DFT results

DFT-PBE gives GaAl2AsSb2 (P3m1) (-1.5% isotropic strain within the (0001) plane) a V/N of 27.2 Å3/atom.
DFT-PBE gives Cs2RbTaSe8 (I-42m) an orientationally averaged effective hole mass (harmonic average) of 1.110 m0.